ordered GeS$_{1.5}$Se$_{0.5}$, two-dimensional (2D) nanosheet
functional: DFT-PBEsol
remark: doubtful
E$_{vac}$ − E$_{CBM}$: 5.6 eV